Simulation summary

Q: What does r²SCAN, of the electrons alone, at long wavelengths give for CaCu<sub>2</sub>SnGeTe<sub>4</sub> (space group R3m, #160)?
A: The birefringence is 0.867 and the optical refractive index is 4.529.

Q: What does r²SCAN, of the electrons alone, at long wavelengths give for LiBa<sub>3</sub>Nb<sub>2</sub>O<sub>5</sub>(BO<sub>3</sub>)<sub>2</sub>F (space group Amm2, #38)?
A: The birefringence is 0.120 and the optical refractive index is 1.939.

Task: estimate the r²SCANh, of the electrons alone, at long wavelengths result for ordered In<sub>0.4</sub>Al<sub>0.6</sub>As (space group C2, #5).
Answer: birefringence 0.025 and optical refractive index 2.997

Task: estimate the HSE06, on the structure from r²SCAN+U, of the electrons alone, at long wavelengths result for Na<sub>6</sub>Cu<sub>3</sub>Ti<sub>2</sub>GeO<sub>12</sub> (space group P-1, #2).
Answer: birefringence 0.378 and optical refractive index 1.936

Q: What does HSE06, on the structure from r²SCAN, of the electrons alone, at long wavelengths give for Cu<sub>6</sub>Cr<sub>3</sub>RhMo<sub>4</sub>O<sub>24</sub> (space group C2/c, #15)?
A: The birefringence is 0.025 and the optical refractive index is 2.775.

Task: estimate the r²SCAN+U, of the electrons alone, at long wavelengths result for VO2F (space group Cmc21).
Answer: birefringence 0.770 and optical refractive index 2.046

Q: What does HSE06, of the electrons alone, at long wavelengths give for AlGeO<sub>3</sub> (space group C2/m, #12)?
A: The birefringence is 0.068 and the optical refractive index is 1.855.

Q: What does r²SCANh, of the electrons alone, at long wavelengths give for strontium tantalum oxynitride (space group Cc, #9)?
A: The birefringence is 0.310 and the optical refractive index is 2.378.

Task: estimate the r²SCAN, of the electrons alone, at long wavelengths result for Na<sub>4</sub>YSb<sub>3</sub>Se<sub>8</sub> (space group R-3m, #166).
Answer: birefringence 0.856 and optical refractive index 2.979

Task: estimate the r²SCAN, of the electrons alone, at long wavelengths result for CsNbWO6 (space group Cc).
Answer: birefringence 0.080 and optical refractive index 2.147

Task: estimate the r²SCANh, of the electrons alone, at long wavelengths result for GeWO<sub>4</sub> (space group P-42<sub>1</sub>m, #113).
Answer: birefringence 0.528 and optical refractive index 2.526

Task: estimate the HSEsol, of the electrons alone, at long wavelengths result for chalcopyrite Ga<sub>0.5</sub>Al<sub>0.5</sub>As.
Answer: birefringence 0.002 and optical refractive index 3.064

Task: estimate the r²SCAN, of the electrons alone, at long wavelengths result for Ba<sub>3</sub>GeO (space group Pnma, #62).
Answer: birefringence 0.043 and optical refractive index 3.691

Task: estimate the r²SCANh, of the electrons alone, at long wavelengths result for LiGaTi<sub>2</sub>O<sub>6</sub> (space group R3, #146).
Answer: birefringence 0.223 and optical refractive index 2.151

Task: estimate the r²SCANh, of the electrons alone, at long wavelengths result for Bi2O3 (space group Pnma).
Answer: birefringence 0.396 and optical refractive index 2.331
In the lab, Bi2O3 (monoclinic, P21/c) shows a refractive index of 2.45 (at 589 nm, only one index listed).

Q: What does HSEsol, of the electrons alone, at long wavelengths give for Ga4SiSe4 (space group I-4)?
A: The birefringence is 0.030 and the optical refractive index is 2.801.